Computed values

[HSE06] BiSbTe3 (No. 10), As interstitial, ordered phase of the alloy: d_NN(As–Te) at q = +3 = 2.66 angstrom, d_NN(As–Te) at q = -1 = 2.57 angstrom